Simulation summary

| crystal | symmetry | case | functional | result |
|---|---|---|---|---|
| Re2MoO9 | P4/mmm | -2% uniaxial strain along [110] | GGA-PBE | mean transverse strain 0.687 % |
| trigonal tellurium | P3121 | (11-20)-plane biaxial strain: +1.5% | r²SCAN+D3(BJ) | energy relative to the unstrained cell 2.639 meV/atom; mean in-plane stress, positive in tension 0.839 GPa |
| bismuth | P4/nmm | - | GGA-PBEsol | density of states within about 0.4 eV of the Fermi level 0.570 states/eV per atom |
| Na2PtCrF7 | Cc | - | r²SCAN | net magnetic moment 0.2 μB/atom |